Calculated properties

We ran optB88-vdW//rev-vdW-DF2 on the reaction Mo((CH3)3CNH)((CH3)3CN)(NH)* → Mo((CH3)3CN)(NH)* + (CH3)3CNH* on Mo/N-terminated β-Mo2N(001) (remark: the same calculation in rev-vdW-DF2 missed its lab check; the program warned about an electronic state) and found that its barrier height from the adsorbed reactant to the transition state is 0.57 eV.

When the reaction CCO* → C2* + O* on Ir(111) is calculated with rev-vdW-DF2 (remark: this method missed its lab check), the barrier height from the adsorbed reactant to the transition state is 3.14 eV.

When Rh(211): NHNH* → 2 NH* is calculated with rev-vdW-DF2 (remark: this method missed its lab check), the barrier height from the adsorbed reactant to the transition state is 0.79 eV and the saddle-point energy with respect to the gaseous reactant is -1.87 eV.

When the surface reaction CH3CH(CH3)OH(ads) → CH3C(CH3)OH(ads) + H(ads) on Ru(0001) precovered with 1.9 ethylcyclopentadienyl groups per nm² (surface cell area 1.59 nm²) is calculated with rev-vdW-DF2 (remark: this method missed its lab check on clean surfaces' barriers), the barrier height from the adsorbed reactant to the transition state is 1.04 eV.

We ran RPBE//rev-vdW-DF2 on the reaction cyclo[CH2CHCHCHCHCH]* → C6H6* + H* on N/Ti-terminated TiN(100) and found that its barrier height from the adsorbed reactant to the transition state is 0.53 eV.

We ran rev-vdW-DF2 on the surface reaction Mo(C6H6)2_ads → Mo(C6H6)_ads + C6H6_ads over Mo(321) (remark: this method missed its lab check; DFT didn't follow the whole path) and found that its barrier height from the adsorbed reactant to the transition state is 0.12 eV and its saddle-point energy with respect to the gaseous reactant is -4.72 eV.

We ran r²SCAN+rVV10//rev-vdW-DF2 on the reaction Ni(CH2CHCH2)(Cp)* → Ni(CH2CHCH)(Cp)* + H* on Si-terminated NiSi2(111) (remark: the same calculation in rev-vdW-DF2 missed its lab check) and found that its barrier height from the adsorbed reactant to the transition state is 1.35 eV and its saddle-point energy with respect to the gaseous reactant is -0.59 eV.

We ran RPBE//rev-vdW-DF2 on Cl loss from SiHCl* to give SiH* and Cl* on the Si-terminated (10-11) facet of hexagonal-phase MoSi2 (remark: the saddle has no imaginary mode on a rigid slab; the surface itself rearranges) and found that its barrier height from the adsorbed reactant to the transition state is 0.44 eV.

When the elementary step CH3C(O)CHC(CH2)O* → CH3CCHC(CH2)O* + O* at the Al/Co-terminated (110) surface of CoAl is calculated with RPBE//rev-vdW-DF2 (remark: the program warned about an electronic state), the barrier height from the adsorbed reactant to the transition state is 0.93 eV.

When scission of surface-bound CHC into surface-bound CH and a carbon adatom on the Si termination of TaSi2(10-12) is calculated with rev-vdW-DF2 (remark: this method missed its lab check), the barrier height from the adsorbed reactant to the transition state is 1.12 eV.

When the decomposition of surface-bound Ti(C2H5)Cl3 to surface-bound TiCl3 and C2H5 on aluminum-terminated Al3Ti(110) is calculated with RPBE//rev-vdW-DF2, the barrier height from the adsorbed reactant to the transition state is 0.54 eV.

When *Ti(CH3)Cl3 → *TiCl3 + *CH3 on the Si-terminated (111) facet of C54-TiSi2 is calculated with optB88-vdW//rev-vdW-DF2 (remark: the same calculation in rev-vdW-DF2 missed its lab check; the surface itself rearranges), the barrier height from the adsorbed reactant to the transition state is 0.20 eV and the saddle-point energy with respect to the gaseous reactant is -0.94 eV.